{"compound": "Au₂Ca₂Sb", "space_group": "Immm, orthorhombic", "method": "r²SCAN+rVV10", "interband ε2 at 0.5 eV": 9.4, "interband ε2 at 0.75 eV": 10, "interband ε2 at 1 eV": 15, "interband ε2 at 1.25 eV": 14, "interband ε2 at 1.5 eV": 17, "interband ε2 at 2 eV": 18}
{"compound": "ZrPd9In2", "space_group": "P4/mmm", "method": "DFT (r2SCAN)", "4d orbital population per Zr atom (occupied states)": 2.8, "band center ε_4d − EF of occupied Zr states [eV]": -2.98, "4d orbital population per Pd atom (occupied states)": 9.3, "band center ε_4d − EF of occupied Pd states [eV]": -2.63, "5s orbital population per In atom (occupied states)": 1.2, "band center ε_5s − EF of occupied In states [eV]": -5.71}